Computed values

compound & functional & remark & result \\
\hline
film of cubic TaIr$_3$(111) on hexagonal Sc$_2$O$_2$S(0001) & r2SCAN+rVV10 with HSE06 band edges & this method failed a lab check: a barrier's change between two metals on one substrate & barrier height Φ$_{Bn}$ 1.21 eV; barrier height Φ$_{Bp}$ 2.03 eV \\
orthorhombic HfGeTe$_4$(010)/hexagonal Si$_3$N$_4$(10$\bar{1}$0) heterojunction & r2SCAN+rVV10 with HSE06 band edges & - & valence band lineup (film measured from the substrate) 2.23 eV; conduction band lineup (film measured from the substrate) -2.91 eV \\